Compound  Symmetry  Theory  Result  lab value
CsBCl4  F-43m  PBE  E_f -1.4 eV atom⁻¹  CsBCl4 (phase not stated): formation enthalpy = -225 kcal/mol
Cs2LiLuI6  Fm-3m  r²SCAN  calculated band-gap energy 3.7 eV  -
RhZrNb2S6  P6322  r²SCAN  volume per atom 18 Å³/atom  -
Na6TaNbSe8  P-4  HSE06  net magnetic moment μ 0.0 μB/atom  -
Bi3AsO6  R-3m  HSE06  calculated min. direct gap 3.35 eV  -
gallium tantalate  I41/a  r²SCAN  volume per atom 10 Å³/atom  -
Rb3Lu2InO6  Cm  HSE06  calculated band-gap energy 4.6 eV  -
CeFe2C2  Fddd  r²SCAN  E_f -0.1 eV atom⁻¹  -